First-principles data

polar orthorhombic Hf0.5Zr0.5O2 (space group 29) with cation-site Tm at 6.25% and compensating O vacancies on 1.56% of the O sublattice, stress-free, single Hf15Zr15Tm2O63 special quasirandom structure, collective polarization reversal through the nonpolar tetragonal intermediate by PBEsol (remark: not checked against measurements) → switching barrier 43.3 meV per formula unit, energy of the reversed state relative to the start, with the dopants left in place 12.2 meV per formula unit, spontaneous polarization (half the charge switched along c) 49.8 μC/cm²
Li-Ta co-doped wurtzite AlN with 12.5% Li and 12.5% Ta on the cation sites, zero stress, one Al36Li6Ta6N48 SQS supercell, best unconstrained minimum-energy path found for switching 48 f.u. by PBEsol (remark: not checked against measurements) → switching barrier 11.5 meV per formula unit
wurtzite GaN with Be on 4.17% of the cation sites and Zr on 4.17% of the cation sites, stress-free, one quasi-random Ga44Be2Zr2N48 cell, uniform polarization reversal through the layered hexagonal structure by r2SCAN+rVV10 (remark: not checked against measurements) → switching barrier 429.2 meV per formula unit, energy of the reversed state relative to the start, with the dopants left in place -1.4 meV per formula unit, spontaneous polarization (half the charge switched along c) 132.8 μC/cm²
wurtzite-type Zn0.67Mg0.33O with calcium substituted on 16.7% of the cation sites, unstressed, one Zn24Mg16Ca8O48 SQS, uniform polarity inversion across the flat-layer hexagonal state by r2SCAN+rVV10 (remark: not checked against measurements; probably an upper bound) → switching barrier 24.0 meV per formula unit
polar orthorhombic Hf0.5Zr0.5O2 (space group 29) with cation-site Sc at 12.5% and compensating O vacancies on 3.12% of the O sublattice, (001)-oriented film at +2% biaxial strain, single Hf14Zr14Sc4O62 special quasirandom structure, lowest unconstrained polarization-switching path found for 32 formula units by r2SCAN (remark: not checked against measurements) → switching barrier 18.9 meV per formula unit
polar orthorhombic HfO2 (space group 29) with cation-site Y at 6.25% and compensating O vacancies on 1.56% of the O sublattice, film orientation (111), biaxial strain -2%, one Hf30Y2O63 SQS, switching path: uniform, polar ↔ spacer layer swap by r2SCAN (remark: not checked against measurements) → switching barrier 59.1 meV per formula unit, energy of the reversed state relative to the start, with the dopants left in place 18.2 meV per formula unit, spontaneous polarization (half the charge switched along c) 51.4 μC/cm²
Na-Ga co-doped wurtzite ZnO with 8.33% Na and 8.33% Ga on the cation sites, unstressed, one Zn40Na4Ga4O48 SQS, uniform polarity inversion across the flat-layer hexagonal state by r2SCAN (remark: not checked against measurements) → switching barrier 80.8 meV per formula unit, energy of the reversed state relative to the start, with the dopants left in place 3.9 meV per formula unit, spontaneous polarization (half the charge switched along c) 83.1 μC/cm²
Hf0.5Zr0.5O2 in the polar orthorhombic Pca2_1 structure with Mg replacing 3.12% of the cations and O vacancies on 1.56% (compensating) and 1.56% (uncompensated) of the O sites, fully relaxed at zero stress, one Zr16Hf15MgO62 special quasirandom structure, uniform switching path that exchanges the polar and spacer layers by HSE06 on r2SCAN+rVV10 geometries (remark: not checked against measurements) → switching barrier 51.2 meV per formula unit
La,Nb-codoped polar orthorhombic ZrO2 (Pca2₁) with 6.25% La and 6.25% Nb on the cation sites, (001) thin film, in-plane biaxial strain -2%, one Zr28La2Nb2O64 quasirandom supercell, homogeneous ferroelectric switching with the path passing through the tetragonal polymorph by r2SCAN+rVV10 (remark: not checked against measurements) → switching barrier 26.8 meV per formula unit, energy of the reversed state relative to the start, with the dopants left in place -7.0 meV per formula unit, spontaneous polarization (half the charge switched along c) 57.5 μC/cm²
Mg,Mo-codoped polar orthorhombic ZrO2 (Pca2₁) with 6.25% Mg and 6.25% Mo on the cation sites, stress-free, single Zr28Mg2Mo2O64 special quasirandom structure, collective polarization reversal through the nonpolar tetragonal intermediate by HSE06 on r2SCAN+rVV10 geometries (remark: not checked against measurements) → switching barrier 16.4 meV per formula unit
polar orthorhombic HfO2 (space group 29) with cation-site Ca at 6.25% and compensating O vacancies on 3.12% of the O sublattice, film orientation (111), biaxial strain 0%, one Hf30Ca2O62 SQS, switching path: uniform, polar ↔ spacer layer swap by r2SCAN+rVV10 (remark: not checked against measurements) → switching barrier 68.8 meV per formula unit, energy of the reversed state relative to the start, with the dopants left in place 44.3 meV per formula unit, spontaneous polarization (half the charge switched along c) 46.9 μC/cm², spontaneous polarization (normal to the film) 27.2 μC/cm²
polar o-HfO2 with 6.25% of the cations replaced by Ti, film orientation (001), biaxial strain +1%, one Hf30Ti2O64 SQS, switching path: uniform, polar ↔ spacer layer swap by HSE06 on r2SCAN+rVV10 geometries (remark: not checked against measurements; the path passes a structure below both polar states; may be too low, as this method's own top may lie elsewhere) → switching barrier 20.0 meV per formula unit
Mg-Si co-doped wurtzite AlN with 16.7% Mg and 16.7% Si on the cation sites, Al32Mg8Si8N48 SQS (one configuration), (0001) film strained biaxially by +2%, homogeneous +P to -P or reverse switching through the layered hexagonal structure by r2SCAN (remark: not checked against measurements) → switching barrier 307.1 meV per formula unit, energy of the reversed state relative to the start, with the dopants left in place 1.2 meV per formula unit, spontaneous polarization (half the charge switched along c) 125.1 μC/cm²
w-AlN with 6.25% Si and 2.08% compensating vacancies on the cation sublattice, Al44Si3N48 SQS (one configuration), (0001) film strained biaxially by +3%, homogeneous +P to -P or reverse switching through the layered hexagonal structure by r2SCAN+rVV10 (remark: not checked against measurements) → switching barrier 206.4 meV per formula unit, energy of the reversed state relative to the start, with the dopants left in place -0.3 meV per formula unit, spontaneous polarization (half the charge switched along c) 122.7 μC/cm²
In-Y co-doped wurtzite AlN with 16.7% In and 16.7% Y on the cation sites, unstressed, one Al32In8Y8N48 SQS, uniform polarity inversion across the flat-layer hexagonal state by HSE06 on r2SCAN+rVV10 geometries (remark: not checked against measurements) → switching barrier 257.6 meV per formula unit
polar orthorhombic (Pca21) ZrO2 with La on 6.25% of the cation sites, Sc on 6.25% of the cation sites and compensating vacancies on 3.12% of the O sites, stress-free, one quasi-random Zr28La2Sc2O62 cell, uniform polarization reversal with oxygen crossing the cation planes, through Pbcm by HSE06 on r2SCAN+rVV10 geometries (remark: not checked against measurements; a more distorted form of the stress-free polar phase is lower) → switching barrier 152.4 meV per formula unit
polar orthorhombic (Pca21) HfO2 with Mg on 3.12% of the cation sites and W on 3.12% of the cation sites, stress-free, one quasi-random Hf30MgWO64 cell, lowest unconstrained path found for polarization reversal in 32 formula units by HSE06 on r2SCAN+rVV10 geometries (remark: not checked against measurements) → switching barrier 66.2 meV per formula unit
polar orthorhombic (Pca21) ZrO2 with Er on 6.25% of the cation sites and compensating vacancies on 1.56% of the O sites, (111) film at 0% biaxial strain, one quasi-random Zr30Er2O63 cell, uniform polarization reversal with oxygen crossing the cation planes, through Pbcm by LDA (remark: not checked against measurements) → switching barrier 137.9 meV per formula unit, energy of the reversed state relative to the start, with the dopants left in place 2.0 meV per formula unit, spontaneous polarization (half the charge switched along c) 66.6 μC/cm²
polar orthorhombic (Pca21) ZrO2 with Mg on 3.12% of the cation sites and W on 3.12% of the cation sites, stress-free, one quasi-random Zr30MgWO64 cell, lowest unconstrained path found for polarization reversal in 32 formula units by r2SCAN+rVV10 (remark: not checked against measurements) → switching barrier 22.2 meV per formula unit
Ca-Sn co-doped wurtzite AlN with 4.17% Ca and 4.17% Sn on the cation sites, zero stress, one Al44Ca2Sn2N48 SQS supercell, best unconstrained minimum-energy path found for switching 48 f.u. by PBEsol (remark: not checked against measurements) → switching barrier 83.1 meV per formula unit
Zn,Mo-codoped polar orthorhombic ZrO2 (Pca2₁) with 3.12% Zn and 3.12% Mo on the cation sites, zero stress, one Zr30ZnMoO64 SQS supercell, best unconstrained minimum-energy path found for switching 32 f.u. by r2SCAN+rVV10 (remark: not checked against measurements) → switching barrier 17.1 meV per formula unit
Ca-Si co-doped wurtzite Al0.67Sc0.33N with 2.08% Ca and 2.08% Si on the cation sites, zero stress, one Al30Sc16SiCaN48 SQS supercell, best unconstrained minimum-energy path found for switching 48 f.u. by PBEsol (remark: not checked against measurements) → switching barrier 57.6 meV per formula unit
polar o-phase (Pca21) ZrO2 containing uncompensated O vacancies at a site concentration of 1.56%, (001) film at -2% biaxial strain, Zr32O63 cell, lowest unconstrained path found for polarization reversal in 32 formula units by r2SCAN+rVV10 (remark: not checked against measurements; the path passes a structure below both polar states; a path that begins at a vacancy wasn't tried) → switching barrier 27.7 meV per formula unit
Sc,V-codoped polar orthorhombic HfO2 (Pca2₁) with 9.38% Sc and 9.38% V on the cation sites, zero stress, one Hf26Sc3V3O64 SQS supercell, best unconstrained minimum-energy path found for switching 32 f.u. by PBEsol (remark: not checked against measurements) → switching barrier 27.3 meV per formula unit
polar orthorhombic (Pca21) Hf0.5Zr0.5O2 with Zn on 6.25% of the cation sites and W on 6.25% of the cation sites, stress-free, one quasi-random Hf14Zr14Zn2W2O64 cell, uniform polarization reversal with oxygen crossing the cation planes, through Pbcm by HSE06 on r2SCAN+rVV10 geometries (remark: not checked against measurements) → switching barrier 160.0 meV per formula unit
wurtzite GaN with Gd on 33.3% of the cation sites, (0001) film at -1% biaxial strain, one quasi-random Ga32Gd16N48 cell, lowest unconstrained path found for polarization reversal in 48 formula units by r2SCAN+rVV10 (remark: not checked against measurements; may be too low) → switching barrier 50.7 meV per formula unit
polar orthorhombic (Pca21) Hf0.5Zr0.5O2 with La on 6.25% of the cation sites and P on 6.25% of the cation sites, stress-free, one quasi-random Hf14Zr14La2P2O64 cell, uniform polarization reversal with the polar and spacer layers swapping roles by r2SCAN+rVV10 (remark: not checked against measurements; the polar phase is strongly distorted; a more distorted form of the stress-free polar phase is lower) → switching barrier 30.1 meV per formula unit, energy of the reversed state relative to the start, with the dopants left in place 12.0 meV per formula unit, spontaneous polarization (half the charge switched along c) 42.7 μC/cm²
polar orthorhombic HfO2 (space group 29) with cation-site La at 6.25% and compensating O vacancies on 1.56% of the O sublattice, (111) thin film, in-plane biaxial strain -1%, one Hf30La2O63 quasirandom supercell, homogeneous ferroelectric switching with the path passing through the tetragonal polymorph by r2SCAN+rVV10 (remark: not checked against measurements; the tetragonal structure is distorted) → switching barrier 81.4 meV per formula unit, energy of the reversed state relative to the start, with the dopants left in place 52.7 meV per formula unit, spontaneous polarization (half the charge switched along c) 49.3 μC/cm², spontaneous polarization (normal to the film) 29.0 μC/cm²
Ca,Ta-codoped polar orthorhombic HfO2 (Pca2₁) with 3.12% Ca and 6.25% Ta on the cation sites, stress-free, one Hf29Ta2CaO64 SQS, homogeneous ferroelectric reversal, oxygen shifting across the cation planes via the Pbcm phase by PBEsol (remark: not checked against measurements) → switching barrier 163.7 meV per formula unit, energy of the reversed state relative to the start, with the dopants left in place -0.1 meV per formula unit, spontaneous polarization (half the charge switched along c) 67.7 μC/cm²
ZrO2 in the polar orthorhombic Pca2_1 phase, (011)-oriented layer strained biaxially by +1%, whole-crystal polarization flip in which oxygen goes through the planes of metal atoms, by way of Pbcm by r2SCAN (remark: not checked against measurements) → switching barrier 145.4 meV per formula unit, spontaneous polarization (half the charge switched along c) 69.6 μC/cm²
polar orthorhombic (Pca21) ZrO2 with Be on 3.12% of the cation sites and compensating vacancies on 1.56% of the O sites, (001) film at 0% biaxial strain, one quasi-random Zr31BeO63 cell, uniform polarization reversal through the tetragonal structure by r2SCAN+rVV10 (remark: not checked against measurements) → switching barrier 22.4 meV per formula unit, energy of the reversed state relative to the start, with the dopants left in place 4.8 meV per formula unit, spontaneous polarization (half the charge switched along c) 49.0 μC/cm²
polar orthorhombic (Pca21) HfO2 with Y on 3.12% of the cation sites and V on 3.12% of the cation sites, stress-free, one quasi-random Hf30YVO64 cell, uniform polarization reversal with oxygen crossing the cation planes, through Pbcm by r2SCAN (remark: not checked against measurements) → switching barrier 170.9 meV per formula unit, energy of the reversed state relative to the start, with the dopants left in place -0.4 meV per formula unit, spontaneous polarization (half the charge switched along c) 73.5 μC/cm²